When Sc on Si's site in 4H-SiC (space group P63mc) (4H polytype, charge 0, spin 1/2, on the quasi-cubic site of Si, about Cs symmetry, nucleus: C with 3 Si at 1.83 to 1.84 Å and 1 Sc at 2.11 Å, 3.57 Å from the atom with the most spin, mean of 2 alike) is calculated with PBEsol on HSE06 geometries, the isotropic ¹³C hyperfine coupling a is 2.32 MHz, the axial ¹³C hyperfine coupling b (A∥ = a + 2b) is 5.34 MHz and the net spin on the atom (in its Voronoi cell) is 0.052 electrons.